First-principles data

AuAl2 (gold dialuminide) (No. 225), B bound to the Au vacancy, B adjacent to 8 Al | r2SCAN+rVV10 on rescaled r2SCAN geometries (remark: not checked against measurements; the lowest interstitial has a host atom off its site, which may take a high barrier to reach) | ZPE-uncorrected E_bind(B_i–vacancy) with attraction taken as positive: 3.81 eV | E_b(B–vacancy) for interstitial B (positive = bound, incl. r²SCAN ZPE): 3.81 eV